Simulation summary

gas-phase dissociation SnCl3(OSiMe3) → SnCl2(OSiMe3) + Cl by PBE0-D3(BJ)//ωB97X-D3(BJ) (remark: not checked against measurements) -> bond dissociation energy D_0 3.56 eV
rutile-phase TiO$_2$ containing 1 Sc in place of Ti and 1 F in place of O per 8 formula units, energetically preferred among the configurations studied, free of stress, space group No. 44 (Imm2), a ≤ b (ideal rutile host axes) by PBEsol (remark: the same calculation in r2SCAN+rVV10 missed its lab check; undoped rutile TiO2 comes out much too soft) -> soft-mode wavenumber along a 96 cm-1, soft phonon frequency for polarization along b 96 cm-1, soft-mode frequency (E ∥ c) 127 cm-1, soft-mode fraction of the ionic dielectric constant along a 0.14, b-axis soft-mode contribution normalized to the b-axis ionic dielectric constant 0.14, relative weight of the soft mode in the phonon part of the permittivity (E ∥ c) 0.23
anatase TiO2 [I41/amd], Al on Ti's site next to interstitial H, charge 0, C1 symmetry, local vibrational mode: the 2nd highest of 2, a bend or wag of H across its bond to O by r2SCAN -> proportion of the vibrational mode's kinetic energy localised on the hydrogen of the defect 0.85, fractional contribution to the kinetic energy of the mode from one oxygen atom located 0.98 Å from the defect hydrogen 0.05, inclination to the c axis of the motion of the hydrogen atom in the defect 83 °
rhodium vacancy at the rhodium/silicon-terminated (100) face of RhSi in the B20 structure, unreconstructed surface, lowest-energy termination by RPBE (remark: not checked against measurements) -> effective formation energy at 300 °C relative to the stoichiometric bulk crystal 1.02 eV
tantalum disilicide (TaSi$_2$) [P6$_2$22], substitutional Fe on the Ta site at a stacking fault on the (0001) plane, displacement vector 1/6[2$\bar{1}$$\bar{1}$0] by r2SCAN -> magnetic moment of Fe at the site nearest the fault plane 2.31 Bohr magnetons, m_Fe away from the fault (bulk-like site) 2.11 Bohr magnetons
boron monophosphide (BP) [F$\bar{4}$3m], Shockley partial with its Burgers vector at 90° to the dislocation line, Burgers vector 1/6⟨112⟩, line along ⟨110⟩, glide plane (111), core structure: glide set, with the single-period reconstruction, dipole array with cores 16 Å apart by r2SCAN (remark: not checked against measurements) -> minimum relative change in atomic Voronoi volume at the B core, relative to bulk -7.8 %, max. ΔV/V$_{bulk}$ of the atomic Voronoi cells at the B core 7.9 %
potassium–iron neutral-atom pair in isolation, lowest electronic state found, positive when Fe carries the partial positive charge by scalar-relativistic r²SCAN -> electric dipole moment at an internuclear distance of 0.2 Å 1.53 D, electric dipole moment at an internuclear distance of 0.25 Å 1.36 D, electric dipole moment at an internuclear distance of 0.3 Å -3.80 D, electric dipole moment at an internuclear distance of 0.35 Å -3.28 D, electric dipole moment at an internuclear distance of 0.4 Å -3.24 D, electric dipole moment at an internuclear distance of 0.45 Å -3.17 D
amorphous In-Ga oxide (In:Ga = 1:1), In atom (bonded to 6 O at 2.10 to 2.47 Å), defect-free, quenched sample 1 by LAK on r²SCAN geometries (remark: such values missed their lab check, which had only other elements; a learned potential made the glass; the sign means little, as η is near 1) -> quadrupole coupling constant C_Q of ¹¹⁵In 147 MHz
YAgPb [P$\bar{6}$2m], r2SCAN-relaxed structure by r2SCAN -> average carrier speed at the Fermi level 3.63 ×10⁵ m/s
arsenic–rhenium neutral-atom pair in isolation, spin-polarized (unrestricted), lowest state found by scalar-relativistic ωB97M-V (remark: unlike r2SCAN's) -> net number of unpaired electrons at 1.4 Å 2, net number of unpaired electrons at 1.5 Å 2, net number of unpaired electrons at 1.6 Å 2, net number of unpaired electrons at 1.8 Å 2
amorphous HfO2 with 6.7 OH per nm², Hf atom (in Cl2HHfO; bonded to O and 2 Cl, and to 2 O of the surface) of the adsorbed product of the step O-HfCl3* + H2O → O-HfCl2(OH)* + HCl (earlier: HfCl4 binds at O-H and loses Cl as HCl), coverage 0.84 per nm² by PBEsol ΔSCF on r²SCAN+rVV10 geometries (remark: its lab check passed, but had no case like this; one small patch, and a learned potential made the glass; its calibration, in a metal, may not carry over; the product may have lower forms; less sure for a transition metal in a compound) -> Hf 4f7/2 XPS binding energy referred to the vacuum level of the surface before adsorption and calibrated to a single measured peak 20.89 eV
BaPb$_3$ [R$\bar{3}$m], r2SCAN-relaxed structure by LAK + Boltzmann transport with a constant mean free path (remark: the same calculation in r2SCAN missed its lab check; so anisotropic that a polycrystal's value can lie far from the mean) -> ordinary R$_H$ at 295 K (H ∥ a, low-field limit, negative if electron-like) 3.98 ×10⁻¹⁰ m³/C, low-field ordinary R$_H$ (295 K, H ∥ c) 6.70 ×10⁻¹⁰ m³/C, direction-averaged initial slope dρ_H/dB of the ordinary Hall resistivity at 295 K (negative if electron-like) 4.89 ×10⁻¹⁰ m³/C